DFT results

DFT (r2SCAN) run on Ag1 Po2 Y1 (Fd3̄m, No. 227) finished: directionally averaged hole effective mass (harmonic mean) = 0.330 m0, energy difference ΔE with respect to the R3̄m ordered configuration = 0.528 meV/atom
DFT (r2SCAN) run on C1 N1 Ti1 V1 (R3m, No. 160) finished: mean atomic volume = 9.3 Å³/atom
DFT (r2SCAN) run on Al3 Ir7 (C2/m, No. 12), -2% (010) biaxial strain finished: cell length a = 13.17 angstrom, b-axis lattice constant = 4.170 angstrom, unit-cell edge length c = 5.157 angstrom, density = 17.34 g cm⁻³, mean distance to the closest neighbouring atom = 2.499 angstrom, minimum distance from Ir to its nearest neighbors = 2.472 angstrom
DFT (r2SCAN) run on Ru1 Si2 V5 (P4̄m2, No. 115) finished: computed bandgap = 0.00 eV
hybrid DFT (HSE06) run on As1 Rh1 Zr1 (P4/nmm, No. 129) finished: computed bandgap = 0.00 eV
TPSS run on C1 N1 Ta1 V1 (R3̄m, No. 166) (remark: doubtful: it includes the strain energy of another functional's geometry) finished: ΔEf = -0.79 eV atom⁻¹
DFT (r2SCAN) run on Ag1 Au1 Cs2 Te2 (P6̄m2, No. 187) finished: ΔEf = -0.79 eV atom⁻¹
DFT-PBEsol run on Cu7 Tl1 (Fm3̄m, No. 225) finished: mean atomic volume = 12.8 Å³/atom